amorphous In-Zn oxide (In:Zn = 1:1), nearest metal to an H on metal at an O vacancy holding one H (charge +1)
functional: LAK on r2SCAN geometries
remark: such values missed their lab check, which had only other elements; a learned potential made the glass; some sites include a lasting rearrangement of the glass
¹¹⁵In C_Q magnitude (mean of 7 In sites): 205 MHz
lowest absolute value of C_Q(¹¹⁵In) across 7 sites occupied by indium: 146 MHz
¹¹⁵In C_Q magnitude (max. of 7 In sites): 256 MHz
1σ width of the distribution of indium-115 quadrupolar coupling (C_Q) magnitudes over 7 In sites: 43 MHz
mean abs(C_Q) of ¹¹⁵In over 4 sites coordinated by 4 O and 1 H: 210 MHz
mean abs(C_Q) of ¹¹⁵In over 3 sites coordinated by 5 O and 1 H: 197 MHz

a single Co adatom on two layers of pseudomorphic Mo on Ru(0001)
functional: transition-state theory on RPBE with r2SCAN+rVV10's prefactor
remark: not checked against measurements; functionals disagree on its spin; the added element's arrangement is assumed
jump rate per path in the next-easiest direction after the easiest at 25 °C: 210000 s⁻¹
jump rate per path in the next-easiest direction after the easiest at 100 °C: 5.3e+06 s⁻¹
jump rate per path in the next-easiest direction after the easiest at 250 °C: 2.2e+08 s⁻¹
jump rate per path in the next-easiest direction after the easiest at 400 °C: 1.7e+09 s⁻¹

alpha-Al2O3 in R-3c, No. 167, point defect W_i, net spin 1 μB at charge +1 and 0 μB at charge 0
functional: r2SCAN + one-dimensional multiphonon theory with HSE06 coupling
remark: the carrier changes its orbital on the way; other routes probably dominate; depends on where the coupling is taken; such values missed their lab check badly, and real capture can be far faster
direct multiphonon electron capture cross-section at 300 K, charge state +1: 2.3e-16 cm²

AlCTi2 in P63/mmc, No. 194, point defect Ge_Ti
functional: PBEsol on r2SCAN geometries
remark: not checked against measurements
heat of solution of germanium (references: bulk Ge and bulk Ti): 3.54 eV